Calculated properties

| compound | case | method | remark | result |
|---|---|---|---|---|
| non-crystalline Al–Si–O (25 at.% Al, 12.5 at.% Si and 62.5 at.% O) | C_{i}, mean across sites | DFT-HSE06 | this method failed its lab check; a learned potential made the glass; HSE06 spreads holes too much in silica | transition level above valence band (+2/+1) 3.20 eV; transition level below conduction band (+2/+1) 2.53 eV; transition level above valence band (+1/0) 2.51 eV; transition level below conduction band (+1/0) 3.23 eV; transition level above valence band (0/-1) 3.93 eV; transition level below conduction band (0/-1) 1.81 eV |
| non-crystalline As–Se (40 at.% As and 60 at.% Se) | - | r2SCAN+rVV10 | a learned potential made the glass; its conductivities tend to be high | Cahill-Pohl minimum thermal conductivity at 300 K 0.26 W/(m K); Cahill-Pohl minimum thermal conductivity at high temperature 0.26 W/(m K); longitudinal speed of sound 2.18 km/s; transverse speed of sound 1.14 km/s |